DFT results

- OH-terminated α-cristobalite SiO2(101), 4.9 single SiOH/nm², reaction O-H* + HfBr4 → O-HfBr3* + HBr (first ligand exchange), 1.63 nm² supercell: rev-vdW-DF2//r²SCAN+rVV10 (remark: r2SCAN+rVV10 missed its lab check on barriers; a lower path may exist) forward reaction barrier from the adsorbed state 0.59 eV, ΔE‡ measured from the infinitely separated reactants -0.24 eV, barrier for the back reaction out of an intermediate 0.56 eV, overall reaction barrier, maximum energy rise from any state to a subsequent state, including product desorption 0.59 eV
- Si(100)-(2×1) surface with every surface dimer terminated by one H per atom, etch step (*Ge)2(*GeH)SiF + HF(g) + H2O(g) → (*Ge)2SiF2 + *GeH2 + H2O(g) (HF breaking the Si-Ge dimer bond, with H2O as the proton's relay; Ge in place of three of the site's Si neighbours), 1.18 nm² supercell: ωB97M-V//r²SCAN+rVV10 (remark: r2SCAN+rVV10 missed its lab check on barriers; a higher saddle may lie on the way; a lower path may exist; the saddle covers only a later part of the step) intrinsic barrier from the adsorbed state 0.93 eV, relative energy of the transition state, with the separated reactants as zero 0.17 eV